{"formula": "amorphous phase of In-Ga-Zn-O with 2:3:1 cation stoichiometry", "case": "H atom (neighbours In at 1.78 Å (which has 4 O), Ga at 1.94 Å (4 O); nearest O at 2.36 and 2.42 Å) at an O vacancy with one H 2.6 Å away (charge -1; as H on metal; the missing O was bonded to 3 In; the metals nearest to the vacant site are In at 1.5 Å, In at 2.0 Å, In at 2.3 Å, Ga at 3.1 Å and Zn at 3.2 Å)", "xc": "HSE06 on r²SCAN geometries", "remark": "such values missed their lab check, which had only other elements; a learned potential made the glass; metals trap two of the electrons, and in HSE06 such forms are almost never as stable as charge +1", "²H quadrupole coupling constant C_Q [MHz]": 0.048, "quadrupolar asymmetry": 0.61}